Calculations on the aqueous cleavage of the Si-N bond of Si(NH2)3-N(CH3)2 (a cluster model of SiCN) by HF with H3O⁺ (3 further explicit waters, etchant at 1 mol/L, its parts already together, associative path) with r²SCAN-D4/SMD//B3LYP-D4 (remark: this method missed its lab check) yield a G(reactant complex) − G(separated reactants) at 25 °C of -60.4 kJ mol⁻¹, a ΔG of TS1 for Si-F bond formation at 25 °C with respect to the separate reactants of -49.4 kJ mol⁻¹, a ΔG_IM relative to the sum of the isolated reactants (adduct intermediate, T = 25 °C) of -136.2 kJ mol⁻¹, a G_rel(TS2) at 25 °C (Si–N bond rupture, isolated reactants = 0) of -88.5 kJ mol⁻¹ and a Gibbs free energy of the product complex relative to the separated reactants at 25 °C of -221.1 kJ mol⁻¹.

Calculations on OH⁻ attack on SiH(SiH₃)₂–F (molecular model of silicon after a halogen etch) in water with rupture of the Si–F bond (3 additional explicit water molecules, 1 M etchant, associative mechanism) with LC-ωPBE-D3(BJ)/SMD//B3LYP-D4 (remark: this method missed its lab check) yield a G(reactant complex) − G(separated reactants) at 25 °C of 37.8 kJ mol⁻¹, a ΔG_IM relative to the sum of the isolated reactants (adduct intermediate, T = 25 °C) of -14.6 kJ mol⁻¹, a G_rel(TS2) at 25 °C (Si–F bond rupture, isolated reactants = 0) of -5.4 kJ mol⁻¹ and a Gibbs free energy of the product complex relative to the separated reactants at 25 °C of -32.7 kJ mol⁻¹.

With PBE0-D3(BJ)/SMD//B3LYP-D4, we obtain for the aqueous oxidation of the Si-Si bond of SiH(OSiH3)2-SiH3 (a cluster model of silicon's native oxide) by peracetic acid (1 M etchant, +3 explicit H2O, multi-step oxidation) (remark: this method missed its lab check) a G(reactant complex) − G(separated reactants) at 25 °C of 28.1 kJ mol⁻¹, a free energy of TS1 with respect to the isolated reactants at 25 °C (Si–O formation with 2 H transfers) of 64.3 kJ mol⁻¹, a ΔG_IM relative to the sum of the isolated reactants (adduct intermediate, T = 25 °C) of 63.9 kJ mol⁻¹, a free energy of the second transition state (formation of the Si-O bond, cleavage of the Si-Si and O-O bonds and 2 hydrogen transfers) with respect to the isolated reactants at 25 °C of 72.0 kJ mol⁻¹ and a Gibbs free energy of the product complex relative to the separated reactants at 25 °C of -505.5 kJ mol⁻¹.

Calculations on the aqueous cleavage of the In-N bond of In(OH)F(H2O)-NHIn(OH)2(H2O) (a cluster model of InN) by HF with H3O⁺ (3 further explicit waters, etchant at 1 mol/L, its parts already together, a path on which the metal first binds the new group) with ωB97M-V/SMD//B3LYP-D4 (remark: this method missed its lab check; includes the metal's uptake of water; the metal may hold too few waters; forms with a further bridge, which can be much lower, were left out) yield a G(reactant complex) − G(separated reactants) at 25 °C of -102.9 kJ mol⁻¹, a ΔG of TS1 for In-F bond formation at 25 °C with respect to the separate reactants of -95.7 kJ mol⁻¹, a G_rel of the intermediate after coordination of a new non-water ligand to the metal and before bond cleavage (25 °C, reference: separated reactants) of -132.8 kJ mol⁻¹, a relative Gibbs energy of TS2 (In-N cleavage and H transfer, 25 °C, separated reactants = 0) of -50.7 kJ mol⁻¹ and a Gibbs free energy of the product complex relative to the separated reactants at 25 °C of -134.0 kJ mol⁻¹.

With r²SCAN-D4/SMD//B3LYP-D4, we obtain for H₃PO₄-assisted hydrolysis of the Si–O bond in Si(CH₃)₃-OSiH₃ (a low-k organosilicate cluster model) in aqueous solution (3 extra explicit H2O, [etchant] = 1 M, direct route, no adduct) (remark: this method missed its lab check) a G(reactant complex) − G(separated reactants) at 25 °C of 17.0 kJ mol⁻¹, a ΔG‡ relative to separated reactants (Si-O forming, Si-O breaking, 2 H transfers, 25 °C) of 101.8 kJ mol⁻¹ and a Gibbs free energy of the product complex relative to the separated reactants at 25 °C of 25.9 kJ mol⁻¹.

Calculations on Si–O bond cleavage in SiF₃-OSi(OH)₃ (SiO₂ cluster model) by HO₂⁻ in aqueous solution with the anion's O–O bond left intact (3 additional explicit water molecules, 1 M etchant, associative mechanism) with ωB97M-V/SMD//B3LYP-D4 (remark: this method missed its lab check) yield a G(reactant complex) − G(separated reactants) at 25 °C of -18.7 kJ mol⁻¹, a ΔG of TS1 for Si-O bond formation at 25 °C with respect to the separate reactants of -13.0 kJ mol⁻¹, a ΔG of the first intermediate (adduct) vs. separated reactants at 25 °C of -16.6 kJ mol⁻¹, a Gibbs free energy of the second intermediate (adduct) relative to the separated reactants at 25 °C of -66.9 kJ mol⁻¹, a G_rel of the 3rd TS (Si-O bond-forming step, T = 25 °C, zero at separated reactants) of -45.5 kJ mol⁻¹ and a relative Gibbs energy of intermediate 3 (adduct, 25 °C, separated reactants = 0) of -54.5 kJ mol⁻¹.

Calculations on aqueous-phase scission of the silicon–germanium bond in SiH(SiH₃)₂-GeH₃ (a molecular model for SiGe) by the F⁻ ion (3 additional explicit water molecules, 1 M etchant, associative mechanism) with ωB97M-V/SMD//B3LYP-D4 (remark: this method missed its lab check) yield a G(reactant complex) − G(separated reactants) at 25 °C of 33.5 kJ mol⁻¹, a ΔG of TS1 for Si-F bond formation at 25 °C with respect to the separate reactants of 55.3 kJ mol⁻¹, a ΔG of the first intermediate (adduct) vs. separated reactants at 25 °C of 49.9 kJ mol⁻¹, a ΔG(separated reactants → Int2) at 25 °C, with the bond cleaved and a new substituent on the central atom of 77.0 kJ mol⁻¹, a ΔG(25 °C) for separated reactants → TS3 (H transfer accompanying Si–O formation) of 93.1 kJ mol⁻¹ and a Gibbs free energy of the product complex relative to the separated reactants at 25 °C of -4.8 kJ mol⁻¹.

With ωB97M-V/C-PCM//B3LYP-D4, we obtain for Si–O bond cleavage in Si(OCH₂CH₃)₃-OCH₂CH₃ via acid hydrolysis with H₃O⁺ in water (3 additional explicit water molecules, 1 M etchant, associative mechanism) (remark: this method missed its lab check; probably too high, as the hydronium must stay beside the bond) a G(reactant complex) − G(separated reactants) at 25 °C of 22.8 kJ mol⁻¹, a ΔG‡(TS1) vs. separated reactants (Si–O formation + H transfer, 25 °C) of 74.7 kJ mol⁻¹, a ΔG_IM relative to the sum of the isolated reactants (adduct intermediate, T = 25 °C) of 61.7 kJ mol⁻¹, a relative Gibbs energy of TS2 (Si-O cleavage and H transfer, 25 °C, separated reactants = 0) of 74.7 kJ mol⁻¹ and a Gibbs free energy of the product complex relative to the separated reactants at 25 °C of 27.4 kJ mol⁻¹.

With r²SCAN-D4/SMD//B3LYP-D4, we obtain for the H₃PO₄-mediated splitting of the Y–O bond in the Y(OH)₂(H₂O)-OSi(OH)₃ cluster model of yttrium silicate in aqueous media (3 extra explicit H2O, [etchant] = 1 M, incoming ligand coordinates to the metal first) (remark: this method missed its lab check; includes the metal's uptake of water; the metal may hold too few waters; forms with a further bridge, which can be much lower, were left out) a G(reactant complex) − G(separated reactants) at 25 °C of -103.2 kJ mol⁻¹, a ΔG of TS1 for Y-O bond formation at 25 °C with respect to the separate reactants of -90.8 kJ mol⁻¹, a G_rel of the 1st intermediate (intact bond, new metal-bound group other than H2O, T = 25 °C, referenced to separated reactants) of -130.3 kJ mol⁻¹, a free energy of the second transition state (2 hydrogen transfers) with respect to the isolated reactants at 25 °C of -120.3 kJ mol⁻¹, a Gibbs free energy of the second intermediate (bond intact, new non-water ligand on the metal) relative to the separated reactants at 25 °C of -120.4 kJ mol⁻¹ and a Gibbs free energy of the product complex relative to the separated reactants at 25 °C of -103.6 kJ mol⁻¹.

Calculations on Si–N bond cleavage in Si(NH₂)₃-N(CH₃)₂ (a cluster model of SiCN) by OH⁻ in aqueous solution (3 additional explicit water molecules, 1 M etchant, associative mechanism) with LC-ωPBE-D3(BJ)/SMD//B3LYP-D4 (remark: this method missed its lab check) yield a G(reactant complex) − G(separated reactants) at 25 °C of 36.6 kJ mol⁻¹, a ΔG‡(TS1) vs. separated reactants (Si–O formation + H transfer, 25 °C) of 71.8 kJ mol⁻¹, a ΔG of the first intermediate (adduct) vs. separated reactants at 25 °C of 53.4 kJ mol⁻¹, a Gibbs free energy of the second intermediate (adduct) relative to the separated reactants at 25 °C of 18.8 kJ mol⁻¹, a Gibbs energy ΔG of the Si–N bond-breaking transition state TS3 at 25 °C referenced to infinitely separated reactants of 25.2 kJ mol⁻¹ and a Gibbs free energy of the product complex relative to the separated reactants at 25 °C of -37.0 kJ mol⁻¹.

Calculations on the aqueous cleavage of the Si-N bond of Si(OPO(OH)2)(OH)2-NHSiH3 (a cluster model of nitride in phosphoric acid) by HF2⁻ (3 additional explicit water molecules, 1 M etchant, associative mechanism) with ωB97M-V/SMD//B3LYP-D4 (remark: this method missed its lab check) yield a G(reactant complex) − G(separated reactants) at 25 °C of -23.8 kJ mol⁻¹, a ΔG‡(TS1) vs. separated reactants (Si–F formation + H transfer, 25 °C) of -0.7 kJ mol⁻¹, a ΔG of the first intermediate (adduct) vs. separated reactants at 25 °C of -34.3 kJ mol⁻¹, a free energy of the second transition state (3 hydrogen transfers) with respect to the isolated reactants at 25 °C of -2.5 kJ mol⁻¹, a Gibbs free energy of the second intermediate (adduct) relative to the separated reactants at 25 °C of -49.1 kJ mol⁻¹ and a Gibbs energy ΔG of the Si–N bond-breaking transition state TS3 at 25 °C referenced to infinitely separated reactants of -34.5 kJ mol⁻¹.

Calculations on the aqueous cleavage of the Ge-H bond of Ge(GeH3)2(OH)-H (a cluster model of germanium) by HF (3 further explicit waters, etchant at 1 mol/L, direct path with no adduct) with PBE0-D3(BJ)/SMD//B3LYP-D4 (remark: this method missed its lab check) yield a G(reactant complex) − G(separated reactants) at 25 °C of 14.6 kJ mol⁻¹, a relative Gibbs free energy of the TS for Ge–F formation, Ge–H cleavage and H transfer at 25 °C (separated reactants = 0) of 117.2 kJ mol⁻¹ and a Gibbs free energy of the product complex relative to the separated reactants at 25 °C of -1.2 kJ mol⁻¹.

Calculations on the aqueous cleavage of the Si-O bond of Si(OH)3-OTi(OH)3 (a cluster model of a silicate of Ti) by H3PO4 (3 further explicit waters, etchant at 1 mol/L, associative path) with ωB97M-V/C-PCM//B3LYP-D4 (remark: this method missed its lab check; includes the metal's uptake of water; the metal may hold too few waters; forms with a further bridge, which can be much lower, were left out) yield a G(reactant complex) − G(separated reactants) at 25 °C of 22.6 kJ mol⁻¹, a ΔG of TS1 for Si-O bond formation at 25 °C with respect to the separate reactants of 75.9 kJ mol⁻¹, a ΔG of the first intermediate (adduct) vs. separated reactants at 25 °C of 51.3 kJ mol⁻¹, a Gibbs free energy of the second transition state (H transfer) relative to the separated reactants at 25 °C of 78.4 kJ mol⁻¹, a Gibbs free energy of the second intermediate (adduct) relative to the separated reactants at 25 °C of 47.1 kJ mol⁻¹ and a Gibbs energy of the third activated complex (breaking of the Si-O bond and transfer of H) minus that of the separated reactants at 25 °C of 69.8 kJ mol⁻¹.

With r²SCAN-D4/SMD//B3LYP-D4, we obtain for Si–H oxidation in Si(SiH₃)F₂–H (Si cluster model) by H₂O₂(aq) (1 M etchant, +3 explicit H2O, multi-step oxidation) (remark: this method missed its lab check) a G(reactant complex) − G(separated reactants) at 25 °C of 22.4 kJ mol⁻¹, a ΔG‡(TS1) vs. separated reactants (Si–O formation + H transfer, 25 °C) of 19.7 kJ mol⁻¹, a ΔG_IM relative to the sum of the isolated reactants (adduct intermediate, T = 25 °C) of 17.7 kJ mol⁻¹, a ΔG‡ of TS2 for H transfer with O–H formation, Si–H cleavage and O–O cleavage at 25 °C, measured from the separated reactants of 32.4 kJ mol⁻¹ and a Gibbs free energy of the product complex relative to the separated reactants at 25 °C of -442.7 kJ mol⁻¹.

Calculations on HBr-mediated Ta–O bond scission in the Ta₂O₅ model cluster TaO(OH)₂-OTaO(OH)₂ in water (explicit solvation by 3 extra waters, 1 molar etchant in preassociated form, bond from metal to entering group formed first) with ωB97M-V/SMD//B3LYP-D4 (remark: this method missed its lab check; includes the metal's uptake of water; the metal may hold too few waters; forms with a further bridge, which can be much lower, were left out) yield a G(reactant complex) − G(separated reactants) at 25 °C of -90.4 kJ mol⁻¹, a ΔG of TS1 for Ta-Br bond formation at 25 °C with respect to the separate reactants of -45.9 kJ mol⁻¹, a G_rel of the intermediate after coordination of a new non-water ligand to the metal and before bond cleavage (25 °C, reference: separated reactants) of -78.0 kJ mol⁻¹, a G_rel(TS2) at 25 °C (Ta–O bond rupture, isolated reactants = 0) of -40.0 kJ mol⁻¹ and a Gibbs free energy of the product complex relative to the separated reactants at 25 °C of -53.3 kJ mol⁻¹.

With r²SCAN-D4/SMD//B3LYP-D4, we obtain for the aqueous cleavage of the Si-C bond of Si(OH)3-C2H5 (a cluster model of a low-k film, as made or after a plasma) by water (3 further explicit waters, in pure water, dissociative path) (remark: this method missed its lab check) a G(reactant complex) − G(separated reactants) at 25 °C of 9.3 kJ mol⁻¹, a Gibbs energy of the first transition state relative to the separated reactants (Si-C breaks and 3 H transfers, 25 °C) of 178.0 kJ/mol, a ΔG of INT relative to isolated reactants at 25 °C (bond broken, vacated site empty) of 103.3 kJ mol⁻¹ and a Gibbs free energy of the product complex relative to the separated reactants at 25 °C of -83.3 kJ mol⁻¹.

Calculations on aqueous Si–Cl bond breaking by H2O with H₃PO₄ as promoter in Si(SiH₃)₃–Cl (cluster model for Si following halogen-based etching) (3 additional explicit water molecules, 1 M etchant, associative mechanism) with PBE0-D3(BJ)/SMD//B3LYP-D4 (remark: this method missed its lab check) yield a G(reactant complex) − G(separated reactants) at 25 °C of 33.7 kJ mol⁻¹, a ΔG of TS1 for Si-O bond formation at 25 °C with respect to the separate reactants of 44.5 kJ mol⁻¹, a ΔG_IM relative to the sum of the isolated reactants (adduct intermediate, T = 25 °C) of 41.3 kJ mol⁻¹, a relative Gibbs energy of TS2 (Si-Cl cleavage and H transfer, 25 °C, separated reactants = 0) of 36.6 kJ mol⁻¹ and a Gibbs free energy of the product complex relative to the separated reactants at 25 °C of 0.3 kJ mol⁻¹.

With LC-ωPBE-D3(BJ)/SMD//B3LYP-D4, we obtain for the aqueous cleavage of the Si-O bond of Si(OSiH3)2(OH)-OSiH3 (a cluster model of SiO2) by OH⁻ with N(CH3)4⁺ (3 further explicit waters, etchant at 1 mol/L, its parts already together, associative path) (remark: this method missed its lab check) a G(reactant complex) − G(separated reactants) at 25 °C of -24.5 kJ mol⁻¹, a ΔG‡(TS1) vs. separated reactants (Si–O formation + H transfer, 25 °C) of 41.7 kJ mol⁻¹, a ΔG_IM relative to the sum of the isolated reactants (adduct intermediate, T = 25 °C) of -4.5 kJ mol⁻¹, a G_rel(TS2) at 25 °C (Si–O bond rupture, isolated reactants = 0) of 22.0 kJ mol⁻¹ and a Gibbs free energy of the product complex relative to the separated reactants at 25 °C of -12.5 kJ mol⁻¹.

With ωB97M-V/SMD//B3LYP-D4, we obtain for water-induced Y–O bond scission in aqueous Y(OH)F(H₂O)-OY(OH)₂(H₂O) (a molecular model of Y₂O₃) (hydrolysis in pure H₂O, 3 explicit waters in addition to the reactants) (remark: this method missed its lab check; includes the metal's uptake of water; the metal may hold too few waters; forms with a further bridge, which can be much lower, were left out) a G(reactant complex) − G(separated reactants) at 25 °C of -77.2 kJ mol⁻¹, a free energy change from the separate reactants to the Y-O bond-breaking transition state at 25 °C of -29.1 kJ mol⁻¹ and a Gibbs free energy of the product complex relative to the separated reactants at 25 °C of -43.8 kJ mol⁻¹.

Calculations on the aqueous cleavage of the Si-N bond of Si(OH)3-NHSiH3 (a cluster model of silicon nitride) by water (helped by H2PO4⁻) (3 further explicit waters, etchant at 1 mol/L, associative path) with PBE0-D3(BJ)/SMD//B3LYP-D4 (remark: this method missed its lab check) yield a G(reactant complex) − G(separated reactants) at 25 °C of 0.9 kJ mol⁻¹, a ΔG of TS1 for Si-O bond formation at 25 °C with respect to the separate reactants of 53.1 kJ mol⁻¹, a ΔG of the first intermediate (adduct) vs. separated reactants at 25 °C of 36.0 kJ mol⁻¹, a Gibbs free energy of the second intermediate (adduct) relative to the separated reactants at 25 °C of 19.2 kJ mol⁻¹, a Gibbs energy ΔG of the Si–N bond-breaking transition state TS3 at 25 °C referenced to infinitely separated reactants of 33.5 kJ mol⁻¹ and a Gibbs free energy of the product complex relative to the separated reactants at 25 °C of -33.1 kJ mol⁻¹.

Calculations on aqueous Si–N hydrolysis of the Si(OH)₃-NH₂ cluster model of SiN_x with water as the attacking species (1 further explicit water, in pure water, associative path) with LC-ωPBE-D3(BJ)/SMD//B3LYP-D4 (remark: this method missed its lab check) yield a G(reactant complex) − G(separated reactants) at 25 °C of 14.5 kJ mol⁻¹, a free energy of TS1 with respect to the isolated reactants at 25 °C (Si–O formation with 2 H transfers) of 64.4 kJ mol⁻¹, a ΔG_IM relative to the sum of the isolated reactants (adduct intermediate, T = 25 °C) of -6.8 kJ mol⁻¹, a G_rel(TS2) at 25 °C (Si–N bond rupture, isolated reactants = 0) of 6.0 kJ mol⁻¹ and a Gibbs free energy of the product complex relative to the separated reactants at 25 °C of -32.7 kJ mol⁻¹.

With ωB97M-V/C-PCM//B3LYP-D4, we obtain for In–O bond cleavage in In(OH)₂(H₂O)-OIn(OH)₂(H₂O) (a cluster model of In₂O₃) by H₂PO₄⁻ in aqueous solution (3 extra explicit H2O, [etchant] = 1 M, incoming ligand coordinates to the metal first) (remark: this method missed its lab check; includes the metal's uptake of water; the metal may hold too few waters; forms with a further bridge, which can be much lower, were left out) a G(reactant complex) − G(separated reactants) at 25 °C of -36.5 kJ mol⁻¹, a ΔG of TS1 for In-O bond formation at 25 °C with respect to the separate reactants of -46.4 kJ mol⁻¹, a G_rel of the 1st intermediate (intact bond, new metal-bound group other than H2O, T = 25 °C, referenced to separated reactants) of -114.1 kJ mol⁻¹, a ΔG(TS2, In–O formation + H transfer) vs. separated reactants at 25 °C of -109.7 kJ mol⁻¹, a Gibbs free energy of the second intermediate (bond intact, new non-water ligand on the metal) relative to the separated reactants at 25 °C of -111.1 kJ mol⁻¹ and a Gibbs energy ΔG of the In–O bond-breaking transition state TS3 at 25 °C referenced to infinitely separated reactants of -52.7 kJ mol⁻¹.

With r²SCAN-D4/SMD//B3LYP-D4, we obtain for the oxidation of the Si-Si linkage in Si(SiH₃)(OH)₂-SiH₃ (a molecular model of silicon) in aqueous media with H₂O₂ as the oxidant (1 M etchant, +3 explicit H2O, multi-step oxidation) (remark: this method missed its lab check) a G(reactant complex) − G(separated reactants) at 25 °C of 12.9 kJ mol⁻¹, a ΔG of the first intermediate (adduct) vs. separated reactants at 25 °C of 58.5 kJ mol⁻¹, a Gibbs free energy of the second transition state (H transfer) relative to the separated reactants at 25 °C of 63.0 kJ mol⁻¹, a Gibbs free energy of the second intermediate (adduct) relative to the separated reactants at 25 °C of 41.5 kJ mol⁻¹, a Gibbs energy of the third transition state relative to the separated reactants (Si-O forms, Si-Si breaks, O-O breaks and 3 H transfers, 25 °C) of 44.0 kJ/mol and a Gibbs free energy of the product complex relative to the separated reactants at 25 °C of -528.3 kJ mol⁻¹.

With r²SCAN-D4/SMD//B3LYP-D4, we obtain for the aqueous oxidation of the In-N bond of InCl2(H2O)-NH2 (a cluster model of InN) by Br2 (3 further explicit waters, etchant at 1 mol/L) (remark: this method missed its lab check; includes the metal's uptake of water; the metal may hold too few waters) a G(reactant complex) − G(separated reactants) at 25 °C of 6.7 kJ mol⁻¹ and a Gibbs free energy of the product complex relative to the separated reactants at 25 °C of -18.7 kJ mol⁻¹.

With PBE0-D3(BJ)/SMD//B3LYP-D4, we obtain for the aqueous cleavage of the Sb-O bond of Sb(OH)2-OSb(OH)2 (a cluster model of the native oxide of a III-V compound of Sb) by acid hydrolysis with H3O⁺ (3 further explicit waters, etchant at 1 mol/L, associative path) (remark: this method missed its lab check; probably too high, as the hydronium must stay beside the bond) a G(reactant complex) − G(separated reactants) at 25 °C of 8.9 kJ mol⁻¹, a ΔG of the first intermediate (adduct) vs. separated reactants at 25 °C of 6.6 kJ mol⁻¹, a Gibbs free energy of the second transition state (H transfer) relative to the separated reactants at 25 °C of 16.8 kJ mol⁻¹, a Gibbs free energy of the second intermediate (adduct) relative to the separated reactants at 25 °C of 16.3 kJ mol⁻¹, a G_rel of the 3rd TS (H transfer, T = 25 °C, zero at separated reactants) of 10.1 kJ mol⁻¹ and a relative Gibbs energy of intermediate 3 (adduct, 25 °C, separated reactants = 0) of 7.5 kJ mol⁻¹.

With r²SCAN-D4/SMD//B3LYP-D4, we obtain for HF-mediated Si–O bond scission in the SiO₂ model cluster Si(OSiH₃)(OH)₂-OSiH₃ in water (2 additional explicit water molecules, 1 M etchant, associative mechanism) (remark: this method missed its lab check) a G(reactant complex) − G(separated reactants) at 25 °C of 16.5 kJ mol⁻¹, a free energy of TS1 with respect to the isolated reactants at 25 °C (Si–F formation with 2 H transfers) of 55.2 kJ mol⁻¹, a ΔG of the first intermediate (adduct) vs. separated reactants at 25 °C of 38.2 kJ mol⁻¹, a Gibbs free energy of the second intermediate (adduct) relative to the separated reactants at 25 °C of 37.2 kJ mol⁻¹, a Gibbs energy ΔG of the Si–O bond-breaking transition state TS3 at 25 °C referenced to infinitely separated reactants of 41.4 kJ mol⁻¹ and a Gibbs free energy of the product complex relative to the separated reactants at 25 °C of 9.0 kJ mol⁻¹.

With DLPNO-CCSD(T)/CBS//B3LYP-D4 plus ωB97M-V/SMD solvation, we obtain for the aqueous cleavage of the Si-O bond of Si(OH)2F-OSiH3 (a cluster model of SiO2) by F⁻ (3 further explicit waters, etchant at 1 mol/L, associative path) (remark: this method missed its lab check) a G(reactant complex) − G(separated reactants) at 25 °C of 14.9 kJ mol⁻¹, a ΔG of TS1 for Si-F bond formation at 25 °C with respect to the separate reactants of 28.6 kJ mol⁻¹, a ΔG_IM relative to the sum of the isolated reactants (adduct intermediate, T = 25 °C) of 2.9 kJ mol⁻¹, a G_rel(TS2) at 25 °C (Si–O bond rupture, isolated reactants = 0) of 64.5 kJ mol⁻¹ and a Gibbs free energy of the product complex relative to the separated reactants at 25 °C of 12.1 kJ mol⁻¹.

With LC-ωPBE-D3(BJ)/SMD//B3LYP-D4, we obtain for the aqueous cleavage of the Si-C bond of Si(OH)3-CH2OH (a cluster model of a low-k film, as made or after a plasma) by acid hydrolysis with H3O⁺ (reactants plus 3 explicit H2O, etchant conc. 1 M, dissociative mechanism) (remark: this method missed its lab check; probably too high, as the hydronium must stay beside the bond) a G(reactant complex) − G(separated reactants) at 25 °C of 29.8 kJ mol⁻¹, a Gibbs energy of the first transition state relative to the separated reactants (Si-C breaks and H transfer, 25 °C) of 190.4 kJ/mol, a ΔG of INT relative to isolated reactants at 25 °C (bond broken, vacated site empty) of 126.3 kJ mol⁻¹ and a Gibbs free energy of the product complex relative to the separated reactants at 25 °C of -78.2 kJ mol⁻¹.

Calculations on the aqueous cleavage of the Si-H bond of Si(OSiH3)3-H (a cluster model of silicon's native oxide) by two HF (1 M pre-complexed etchant, +3 explicit H2O, associative route) with LC-ωPBE-D3(BJ)/SMD//B3LYP-D4 (remark: this method missed its lab check) yield a G(reactant complex) − G(separated reactants) at 25 °C of 41.9 kJ mol⁻¹, a free energy of TS1 with respect to the isolated reactants at 25 °C (Si–F formation with 2 H transfers) of 71.5 kJ mol⁻¹, a ΔG_IM relative to the sum of the isolated reactants (adduct intermediate, T = 25 °C) of 63.6 kJ mol⁻¹, a TS2 free energy referenced to the infinitely separated reactants (Si–H bond rupture and 2-fold H transfer, 25 °C) of 94.8 kJ mol⁻¹ and a Gibbs free energy of the product complex relative to the separated reactants at 25 °C of -51.2 kJ mol⁻¹.

Calculations on acid hydrolysis of the Si–O bond in the SiO₂ cluster model Si(OH)₂F-OSiH₃ by aqueous H₃O⁺ (4 additional explicit water molecules, 1 M etchant, associative mechanism) with PBE0-D3(BJ)/SMD//B3LYP-D4 (remark: this method missed its lab check; probably too high, as the hydronium must stay beside the bond) yield a G(reactant complex) − G(separated reactants) at 25 °C of 12.3 kJ mol⁻¹, a ΔG of TS1 for Si-O bond formation at 25 °C with respect to the separate reactants of 54.5 kJ mol⁻¹, a ΔG of the first intermediate (adduct) vs. separated reactants at 25 °C of 45.1 kJ mol⁻¹, a Gibbs free energy of the second intermediate (adduct) relative to the separated reactants at 25 °C of 63.6 kJ mol⁻¹, a G_rel of the 3rd TS (H transfer, T = 25 °C, zero at separated reactants) of 68.7 kJ mol⁻¹ and a relative Gibbs energy of intermediate 3 (adduct, 25 °C, separated reactants = 0) of 64.7 kJ mol⁻¹.

With r²SCAN-D4/SMD//B3LYP-D4, we obtain for H₃PO₄-mediated Ga–As bond scission in the GaAs model cluster Ga(OH)₂(H₂O)-AsH₂ in water (4 extra explicit H2O, [etchant] = 1 M, incoming ligand coordinates to the metal first) (remark: this method missed its lab check; includes the metal's uptake of water; the metal may hold too few waters) a G(reactant complex) − G(separated reactants) at 25 °C of -29.7 kJ mol⁻¹, a ΔG of TS1 for Ga-O bond formation at 25 °C with respect to the separate reactants of 6.1 kJ mol⁻¹, a G_rel of the 1st intermediate (intact bond, new metal-bound group other than H2O, T = 25 °C, referenced to separated reactants) of -44.7 kJ mol⁻¹, a free energy of the second transition state (2 hydrogen transfers) with respect to the isolated reactants at 25 °C of 22.9 kJ mol⁻¹, a Gibbs free energy of the second intermediate (bond intact, new non-water ligand on the metal) relative to the separated reactants at 25 °C of -13.0 kJ mol⁻¹ and a Gibbs energy ΔG of the Ga–As bond-breaking transition state TS3 at 25 °C referenced to infinitely separated reactants of -8.0 kJ mol⁻¹.

Calculations on Si–O bond cleavage in SiF₃-OSi(OH)₃ (SiO₂ cluster model) by OH⁻ and N(CH₃)₄⁺ in aqueous solution (1 M pre-complexed etchant, +3 explicit H2O, associative route) with LC-ωPBE-D3(BJ)/SMD//B3LYP-D4 (remark: this method missed its lab check) yield a G(reactant complex) − G(separated reactants) at 25 °C of -31.1 kJ mol⁻¹, a ΔG‡(TS1) vs. separated reactants (Si–O formation + H transfer, 25 °C) of -26.2 kJ mol⁻¹, a ΔG of the first intermediate (adduct) vs. separated reactants at 25 °C of -93.7 kJ mol⁻¹, a ΔG(separated reactants → transition state 2) for forming the Si–O bond at 25 °C of -53.3 kJ mol⁻¹, a Gibbs free energy of the second intermediate (adduct) relative to the separated reactants at 25 °C of -61.9 kJ mol⁻¹ and a free energy of the third transition state (3 hydrogen transfers) relative to the isolated reactants at 25 °C of -29.4 kJ mol⁻¹.